According to HISS + one-dimensional multiphonon theory with HSE06 coupling, a C_O-H_i pair in monoclinic HfO2 in P21/c, No. 14 (O site with Hf coordination number 3 and average bond distance 2.08 Å, supercell moment 1 μB for charge +2, 0 μB for charge +1) (remark: it has rearranged away from the named sites; one charge is never the lowest (negative U); other routes probably dominate; such values missed their lab check badly, and real capture can be far faster) has a direct non-radiative multiphonon capture cross-section for electrons at room temperature, defect initially in charge state +2 of 1e-24 cm².